DFT results

With r2SCAN+rVV10, we obtain for a free-standing (101) slab of tetragonal (P42/nmc) ZrO2 with 6 cation layers (indexed on a 3.6 × 3.6 × 5.2 Å cell, with 2 H2O taken up on each face, doped with 2 N for O and 1 O vacancy per 45 Å² cell, dopants in the middle layers) (remark: not checked against measurements) an average bond-vector change from doping in the 1-from-surface cation layer, both-face mean of 0.06 Å, an average bond-vector change from doping in the 2-from-surface cation layer, both-face mean of 0.11 Å and an average bond-vector change from doping in the 3-from-surface cation layer, both-face mean of 0.33 Å. Calculations on a free-standing (001) film of 6 cation layers cut from monoclinic (P21/c) Hf0.5Zr0.5O2 (Hf and Zr in alternate planes, 2×1 cell, bare, doped with 1 Ti for Hf per 53 Å² cell, dopants in the middle layers) with r2SCAN+rVV10 (remark: not checked against measurements) yield a mean change on doping in the bond vectors of cation layer 1, counted from the face with the higher vacuum level before doping of 0.08 Å, a mean change on doping in the bond vectors of cation layer 2, counted from the face with the higher vacuum level before doping of 0.12 Å, a mean change on doping in the bond vectors of cation layer 3, counted from the face with the higher vacuum level before doping of 0.14 Å, a mean change on doping in the bond vectors of cation layer 4, counted from the face with the higher vacuum level before doping of 0.04 Å, a mean change on doping in the bond vectors of cation layer 5, counted from the face with the higher vacuum level before doping of 0.01 Å and a mean change on doping in the bond vectors of cation layer 6, counted from the face with the higher vacuum level before doping of 0.01 Å. With r2SCAN+rVV10, we obtain for a freestanding HfO2 membrane with (-111) faces and 6 cation layers, derived from the monoclinic P21/c polymorph (bare, doped with 1 La for Hf and 1 interstitial H per 44 Å² cell, dopants in the middle layers) (remark: not checked against measurements) an average bond-vector change from doping in the 1-from-surface cation layer, both-face mean of 0.02 Å, an average bond-vector change from doping in the 2-from-surface cation layer, both-face mean of 0.04 Å and an average bond-vector change from doping in the 3-from-surface cation layer, both-face mean of 0.19 Å. Calculations on a free-standing (101) slab of tetragonal (P42/nmc) HfO2 with 6 cation layers (indexed on a 3.6 × 3.6 × 5.2 Å cell, bare, doped with 2 Lu for Hf and 1 O vacancy per 45 Å² cell, dopants in the middle layers) with r2SCAN+rVV10 (remark: not checked against measurements; includes the doped film's leaving its phase) yield an average bond-vector change from doping in the 1-from-surface cation layer, both-face mean of 0.43 Å, an average bond-vector change from doping in the 2-from-surface cation layer, both-face mean of 0.43 Å and an average bond-vector change from doping in the 3-from-surface cation layer, both-face mean of 0.50 Å. Calculations on a free-standing (010) slab of polar orthorhombic (Pca21) ZrO2 with 6 cation layers (polar axis c, 2×1 cell, bare, doped with 2 Y for Zr and 1 O vacancy per 54 Å² cell, dopants in the middle layers) with r2SCAN+rVV10 (remark: not checked against measurements; the doped film is only metastable) yield an average bond-vector change from doping in the 1-from-surface cation layer, both-face mean of 0.16 Å, an average bond-vector change from doping in the 2-from-surface cation layer, both-face mean of 0.41 Å and an average bond-vector change from doping in the 3-from-surface cation layer, both-face mean of 0.29 Å. Calculations on a free-standing (-111) film of 6 cation layers cut from monoclinic (P21/c) HfO2 (with 2 H2O taken up on each face, doped with 1 Si for Hf per 44 Å² cell, dopants in the middle layers) with r2SCAN+rVV10 (remark: not checked against measurements) yield an average bond-vector change from doping in the 1-from-surface cation layer, both-face mean of 0.04 Å, an average bond-vector change from doping in the 2-from-surface cation layer, both-face mean of 0.10 Å and an average bond-vector change from doping in the 3-from-surface cation layer, both-face mean of 0.22 Å. With r2SCAN+rVV10, we obtain for a freestanding HfO2 membrane with (-111) faces and 6 cation layers, derived from the monoclinic P21/c polymorph (bare, doped with 1 Y for Hf and 1 interstitial H per 44 Å² cell, dopants in the middle layers) (remark: not checked against measurements) an average bond-vector change from doping in the 1-from-surface cation layer, both-face mean of 0.01 Å, an average bond-vector change from doping in the 2-from-surface cation layer, both-face mean of 0.04 Å and an average bond-vector change from doping in the 3-from-surface cation layer, both-face mean of 0.09 Å. Calculations on a free-standing (001) film of 6 cation layers cut from antipolar orthorhombic (Pbca) HfO2 (indexed on a 10.0 × 5.2 × 5.0 Å cell, bare, doped with 1 Ti for Hf per 52 Å² cell, dopants in the middle layers) with r2SCAN+rVV10 (remark: not checked against measurements) yield an average bond-vector change from doping in the 1-from-surface cation layer, both-face mean of 0.02 Å, an average bond-vector change from doping in the 2-from-surface cation layer, both-face mean of 0.03 Å and an average bond-vector change from doping in the 3-from-surface cation layer, both-face mean of 0.04 Å. Calculations on a free-standing (101) slab of tetragonal (P42/nmc) ZrO2 with 6 cation layers (indexed on a 3.6 × 3.6 × 5.2 Å cell, bare, doped with 1 Ca for Zr and 1 O vacancy per 45 Å² cell, dopants in the outermost cation layer) with r2SCAN+rVV10 (remark: not checked against measurements) yield a dopant-induced mean bond-vector change of cation layer 1 (layers counted from the face near the dopants) of 0.48 Å, a dopant-induced mean bond-vector change of cation layer 2 (layers counted from the face near the dopants) of 0.23 Å, a dopant-induced mean bond-vector change of cation layer 3 (layers counted from the face near the dopants) of 0.06 Å, a dopant-induced mean bond-vector change of cation layer 4 (layers counted from the face near the dopants) of 0.01 Å, a dopant-induced mean bond-vector change of cation layer 5 (layers counted from the face near the dopants) of 0.02 Å and a dopant-induced mean bond-vector change of cation layer 6 (layers counted from the face near the dopants) of 0.05 Å. With r2SCAN+rVV10, we obtain for a free-standing (101) slab of tetragonal (P42/nmc) Hf0.5Zr0.5O2 with 6 cation layers (indexed on a 3.6 × 3.6 × 5.2 Å cell, Hf and Zr in alternate planes, bare, doped with 1 Sr for Hf and 1 O vacancy per 45 Å² cell, dopants in the second cation layer) (remark: not checked against measurements; the doped film is only metastable) a dopant-induced mean bond-vector change of cation layer 1 (layers counted from the face near the dopants) of 0.53 Å, a dopant-induced mean bond-vector change of cation layer 2 (layers counted from the face near the dopants) of 0.41 Å, a dopant-induced mean bond-vector change of cation layer 3 (layers counted from the face near the dopants) of 0.16 Å, a dopant-induced mean bond-vector change of cation layer 4 (layers counted from the face near the dopants) of 0.05 Å, a dopant-induced mean bond-vector change of cation layer 5 (layers counted from the face near the dopants) of 0.02 Å and a dopant-induced mean bond-vector change of cation layer 6 (layers counted from the face near the dopants) of 0.03 Å. Calculations on a free-standing (100) slab of polar orthorhombic (Pca21) ZrO2 with 6 cation layers (polar axis c, 1×2 cell, bare, doped with 2 Gd for Zr and 1 O vacancy per 51 Å² cell, dopants in the second cation layer) with r2SCAN+rVV10 (remark: not checked against measurements; the doped film is only metastable) yield a dopant-induced mean bond-vector change of cation layer 1 (layers counted from the face near the dopants) of 0.42 Å, a dopant-induced mean bond-vector change of cation layer 2 (layers counted from the face near the dopants) of 0.35 Å, a dopant-induced mean bond-vector change of cation layer 3 (layers counted from the face near the dopants) of 0.13 Å, a dopant-induced mean bond-vector change of cation layer 4 (layers counted from the face near the dopants) of 0.04 Å, a dopant-induced mean bond-vector change of cation layer 5 (layers counted from the face near the dopants) of 0.02 Å and a dopant-induced mean bond-vector change of cation layer 6 (layers counted from the face near the dopants) of 0.01 Å. Calculations on a free-standing (111) slab of polar orthorhombic (Pca21) Hf0.5Zr0.5O2 with 6 cation layers (polar axis c, Hf and Zr in alternate planes, with 1 × (OH⁻ added on the positive face and H⁺ added on the negative face), doped with 1 La for Hf and 1 interstitial H per 45 Å² cell, dopants in the outermost cation layer at the polarization's positive face) with r2SCAN+rVV10 (remark: not checked against measurements) yield a mean bond-vector displacement upon doping in cation plane 1, counted from the positive polarization face of 0.36 Å, a mean bond-vector displacement upon doping in cation plane 2, counted from the positive polarization face of 0.08 Å, a mean bond-vector displacement upon doping in cation plane 3, counted from the positive polarization face of 0.02 Å, a mean bond-vector displacement upon doping in cation plane 4, counted from the positive polarization face of 0.01 Å, a mean bond-vector displacement upon doping in cation plane 5, counted from the positive polarization face of 0.00 Å and a mean bond-vector displacement upon doping in cation plane 6, counted from the positive polarization face of 0.00 Å. Calculations on a free-standing (100) slab of polar orthorhombic (Pca21) Hf0.5Zr0.5O2 with 6 cation layers (polar axis c, Hf and Zr in alternate planes, 1×2 cell, bare, doped with 2 Nd for Hf and 1 O vacancy per 51 Å² cell, dopants in the second cation layer at the face with the lower vacuum level before doping) with r2SCAN+rVV10 (remark: not checked against measurements; the doped film is only metastable) yield a mean change on doping in the bond vectors of cation layer 1, counted from the face with the higher vacuum level before doping of 0.01 Å, a mean change on doping in the bond vectors of cation layer 2, counted from the face with the higher vacuum level before doping of 0.02 Å, a mean change on doping in the bond vectors of cation layer 3, counted from the face with the higher vacuum level before doping of 0.04 Å, a mean change on doping in the bond vectors of cation layer 4, counted from the face with the higher vacuum level before doping of 0.13 Å, a mean change on doping in the bond vectors of cation layer 5, counted from the face with the higher vacuum level before doping of 0.48 Å and a mean change on doping in the bond vectors of cation layer 6, counted from the face with the higher vacuum level before doping of 0.57 Å. Calculations on a free-standing (101) slab of tetragonal (P42/nmc) ZrO2 with 6 cation layers (indexed on a 3.6 × 3.6 × 5.2 Å cell, bare, doped with 2 Al for Zr and 1 O vacancy per 45 Å² cell, dopants in the outermost cation layer) with r2SCAN+rVV10 (remark: not checked against measurements) yield a dopant-induced mean bond-vector change of cation layer 1 (layers counted from the face near the dopants) of 0.80 Å, a dopant-induced mean bond-vector change of cation layer 2 (layers counted from the face near the dopants) of 0.26 Å, a dopant-induced mean bond-vector change of cation layer 3 (layers counted from the face near the dopants) of 0.07 Å, a dopant-induced mean bond-vector change of cation layer 4 (layers counted from the face near the dopants) of 0.02 Å, a dopant-induced mean bond-vector change of cation layer 5 (layers counted from the face near the dopants) of 0.02 Å and a dopant-induced mean bond-vector change of cation layer 6 (layers counted from the face near the dopants) of 0.05 Å. Calculations on an isolated GaN(10-10) slab of 6 cation planes built from the P6_3mc wurtzite phase (2×1 cell, bare, doped with 1 Sc for Ga per 33 Å² cell, dopants in the middle layers) with r2SCAN+rVV10 (remark: not checked against measurements) yield an average bond-vector change from doping in the 1-from-surface cation layer, both-face mean of 0.01 Å, an average bond-vector change from doping in the 2-from-surface cation layer, both-face mean of 0.03 Å and an average bond-vector change from doping in the 3-from-surface cation layer, both-face mean of 0.05 Å.